Simulation summary

formula & space group & system & theory & remark & defect formation enthalpy ΔHf [eV] \\
\hline
SrAl2Si2 & P-3m1 & neutral Sr-on-Al antisite, 45-atom cell, from the pure elements & PET-OMAD-S (machine-learned potential) & - & 1.68 \\
Nb6CN2 & #164 & neutral point defect V_{C}, 36-atom supercell, referenced to the pure elements & DFT-PBE & doubtful: it includes the strain energy of another functional's geometry & 2.67 \\
Be3Cu & #12 & neutral point defect V_{Be} (site 1 of 3), 24-atom supercell, Cu-rich conditions & DFT (LDA) & - & 0.96 \\
Ti2PtNiSi2 & Pmc21 & neutral Si vacancy (site 2 of 2), 24-atom cell, from the pure elements & DFT (LDA) & doubtful: it includes the strain energy of another functional's geometry & 4.01 \\
wurtzite GaP & #186 & neutral point defect V_{P}, P-rich chemical potentials, 36 atoms per supercell, biaxial ε∥ = -1.5% in (0001) & r²SCAN+D3(BJ) & doubtful: it includes the strain energy of another functional's geometry & 3.99 \\
Ti3AlC & #221 & neutral point defect C_{Al}, 35-atom supercell, referenced to the pure elements & DFT (LDA) & doubtful: it includes the strain energy of another functional's geometry & 2.96 \\
Zn2SSe & R3m & neutral Se-on-S antisite (site 2 of 2), 32-atom cell, from the pure elements & DFT-PBEsol & - & 0.29 \\
YAlO3 & #146 & neutral point defect Li_{i}, 40-atom supercell, referenced to the pure elements & DFT-PBEsol & doubtful: it includes the strain energy of another functional's geometry & 0.11 \\
AuCu2Sn3 & #2 & neutral point defect V_{Cu} (site 1 of 3), 24-atom supercell, referenced to the pure elements & DFT-PBEsol & - & 0.22 \\
In3Ga2As5 & #8 & neutral point defect In_{As} (site 5 of 5), 30-atom supercell, referenced to the pure elements & DFT-PBEsol & - & 1.81 \\
GaAl3B2N6 & #8 & neutral point defect Ga_{B} (site 1 of 2), 36-atom supercell, referenced to the pure elements & PET-OMat-S+D3(BJ) (machine-learned potential) & - & 0.80 \\
MgZn2S3 & #156 & neutral point defect V_{S} (next to 4 Zn), 24-atom supercell, referenced to the pure elements & DFT-PBEsol & - & 3.75 \\
Al8C3Si3 & #2 & neutral point defect V_{Si} (7-fold site), 28-atom supercell, referenced to the pure elements & PBEsol+D3 & doubtful: it includes the strain energy of another functional's geometry & 0.37 \\
Li3In & #139 & neutral point defect V_{Li} (site 1 of 2), 32-atom supercell, Li-rich conditions & PET-MAD-S 1.6 (machine-learned potential) & - & 1.04 \\
1T-TiS2 & #164 & neutral point defect Ti_{i}, Ti-rich chemical potentials, 27 atoms per supercell, biaxial ε∥ = +1.5% in (0001) & DFT (LDA) & doubtful: it includes the strain energy of another functional's geometry & -3.38 \\
hexagonal GeSb4Te7 & P-3m1 & neutral Te vacancy (site 1 of 4), 36-atom cell, from the pure elements & rev-vdW-DF2 & - & 1.54 \\